{"formula": "β-Ga2O3", "sg": "C2/m", "case": "N-vacancy pair (NO–VGa), charge -1, spin 1/2, on the Ga site with 4 O at a mean 1.84 Å and the O site with 3 Ga at a mean 1.87 Å, about C1 symmetry, nucleus: Ga with 5 O at 1.89 to 2.05 Å, 3.69 Å from the atom with the most spin", "xc": "r²SCAN on HSE06 geometries", "remark": "this charge is never the stable one", "CQ(⁶⁹Ga) [MHz]": 22.1, "spin-up minus spin-down electron count in the atom's Voronoi cell [electrons]": 0.007}
{"formula": "gas-phase dissociative electron attachment e⁻ + WCl5(OEt) → WCl4(OEt) + Cl⁻", "xc": "r²SCAN-D4//ωB97X-D3(BJ)", "remark": "not checked against measurements", "thermodynamic threshold energy at 0 K [eV]": -0.91}
{"formula": "process AlH3(C2H4)(g) + e⁻ → AlH2(C2H4)(g) + H⁺(g) + 2e⁻", "xc": "PBE0-D3(BJ)//ωB97X-D3(BJ)", "remark": "not checked against measurements", "thermodynamic threshold energy at 0 K [eV]": 16.24}
{"formula": "amorphous TiO2 with 4.1 OH/nm²", "case": "H2O adsorbed on a full inhibitor layer of bis(dimethylamino)dimethylsilane (bound by SiMe2(NMe2)2 + H* → SiC4H12N* + C2H7N; 2.0 per nm²), surface cell area 1.46 nm²", "xc": "r²SCAN+rVV10", "remark": "one patch of a glass that a learned potential made", "d_min(O_molecule–Ti_surface) [Å]": 2.17, "d_min(H_molecule–O_surface) [Å]": 1.69, "maximum O-H bond elongation upon adsorption [%]": 3, "net Bader charge on the adsorbed molecule [e]": 0.04}
{"formula": "amorphous Al2O3 with 7.2 OH/nm²", "case": "Mo(CO)6 adsorbed on a full inhibitor layer of butyl(dimethylamino)dimethylsilane (bound by SiMe2(nBu)(NMe2) + H* → SiC6H15* + C2H7N; 2.7 per nm²), less one molecule per cell,, at a gas pressure of 10 Pa, in a 1.11 nm² simulation cell", "xc": "transition-state theory on HSE06-D3(BJ)//r²SCAN+rVV10", "remark": "not checked against measurements; one patch of a glass that a learned potential made; the reference layer relaxed to a lower form; the slab has a lower form; with estimated vibrations", "log10 of the equilibrium fractional coverage by the intact molecule at 250 °C, ignoring reactions": -8.1}
{"formula": "tetragonal WSi2", "sg": "I4/mmm", "case": "Ga substituting for Si at the (110) stacking fault, one half-crystal displaced by 1/4[1-11] relative to the other", "xc": "RPBE on r²SCAN geometries", "remark": "not checked against measurements", "E_seg at the site nearest the fault plane, negative for binding [eV]": -0.132}
{"formula": "gas-phase ion-pair formation e⁻ + SiMe3(OCH2CF3) → SiMe2(OCH2CF3)⁺ (rearranged) + CH3⁻ + e⁻", "xc": "ωB97M-V//ωB97X-D3(BJ)", "remark": "not checked against measurements", "thermodynamic threshold energy at 0 K [eV]": 9.82}
{"formula": "bulk crystalline NiCl2", "sg": "R-3m", "case": "etch reaction NiCl2(s) + en(g) → NiCl2(en)(g) (en = ethylenediamine)", "xc": "HSE06-D3(BJ)//r²SCAN+rVV10", "remark": "only r2SCAN+rVV10 has a lab check's verdict", "overall reaction energy per atom removed [eV]": 0.25}
{"formula": "Si(110)-H surface with 3.2 nm⁻² of additional adsorbed H on top of one H per top Si atom", "case": "reaction 1/2 H2(g) → H(surface), 1.25 nm² supercell", "xc": "r²SCAN+rVV10", "remark": "this method missed its lab check on metals; a rebuilt layer, which a real surface needn't reach", "avg. reaction energy, zero to current coverage [eV]": 0.09, "mean energy of reaction for raising the coverage from 1.6 per nm² to this value [eV]": -0.03}
{"formula": "cubic CoSi2", "sg": "Fm-3m", "case": "freestanding [100]-oriented nanowire, 1.04 nm in diameter,, 36-atom Co12Si24 repeat unit", "xc": "r²SCAN", "remark": "not checked against measurements; magnetic here, unlike the bulk, perhaps spuriously", "formation energy per atom relative to the parent bulk crystal at 0 K [eV atom⁻¹]": 0.623, "excess energy normalized by the nominal surface area at 0 K [J m⁻²]": 2.07}
{"formula": "breakup of the free negative ion CrS3⁻ into CrS2⁻ and S fragments", "xc": "ωB97M-V//ωB97X-D3(BJ)", "remark": "not checked against measurements; unsure, as CCSD(T) disagrees; spin-contaminated", "fragmentation energy at 0 K [eV]": 3.12}
{"formula": "gas-phase reaction SiH2I2 + N2H4 → SiHI2NHNH2 + H2", "xc": "transition-state theory with Eckart tunneling on CCSD(T)//ωB97X-D3(BJ)", "remark": "the same calculation in ωB97M-V missed its lab check on rates; its basis overbinds saddles with such heavy atoms, so the barrier is probably too low", "base-10 logarithm of the limiting high-pressure rate constant k∞ in cm³ molecule⁻¹ s⁻¹ at 100 °C": -32.5, "base-10 logarithm of the limiting high-pressure rate constant k∞ in cm³ molecule⁻¹ s⁻¹ at 200 °C": -28.9, "base-10 logarithm of the limiting high-pressure rate constant k∞ in cm³ molecule⁻¹ s⁻¹ at 300 °C": -26.4, "base-10 logarithm of the limiting high-pressure rate constant k∞ in cm³ molecule⁻¹ s⁻¹ at 400 °C": -24.5}
{"formula": "alpha-quartz SiO2", "case": "Al-Al pair (AlSi–AlSi), charge -1, spin 1/2, about C1 symmetry, nucleus: O with 2 Al at 1.81 to 1.82 Å, with the most spin", "xc": "r²SCAN on HSE06 geometries", "¹⁷O CQ [MHz]": -14.1, "spin-up minus spin-down electron count in the atom's Voronoi cell [electrons]": 0.817}
{"formula": "amorphous oxide with a metal composition of In:Ga:Zn = 10:1:1", "case": "In atom (bonded to 5 O at 2.04 to 2.33 Å), melt-quench model no. 4, without defects", "xc": "r²SCAN", "remark": "such values missed their lab check, which had only other elements; a learned potential made the glass", "¹¹⁵In quadrupole coupling C_Q (eQV_zz/h) [MHz]": 174, "EFG asymmetry parameter η": 0.62}
{"formula": "a-InGaO (In:Ga = 3:1)", "case": "Ga atom (bonded to 5 O; 3.58 Å from the defect) at interstitial H (charge +1; as a hydroxyl; nearest metals In at 2.4 Å, Ga at 2.6 Å, In at 2.7 Å, In at 2.9 Å and Ga at 3.2 Å)", "xc": "LAK on r²SCAN geometries", "remark": "such values missed their lab check; a learned potential made the glass", "C_Q(⁷¹Ga) [MHz]": 11.8}
{"formula": "polar orthorhombic (Pca21) HfO2 with Sc on 6.25% of the cation sites and F on 3.12% of the anion sites", "case": "mechanically free, single SQS configuration Hf30Sc2O62F2, uniform polarization flip, spacer layers turn polar and polar layers turn into spacers", "xc": "r²SCAN+rVV10", "remark": "another path to the same state is lower", "transition-state volume per cation [Å³]": 35.13, "calculated energy band gap (at the transition state) [eV]": 5.5}